At the PBE+D4 level, a nanosheet of Ga₆Se₃Te₂S (remark: doubtful: it includes the strain energy of another functional's geometry) shows a mixing energy relative to isostructural Ga₂SeS and Ga₂SeTe sheets of -10.28 meV/atom.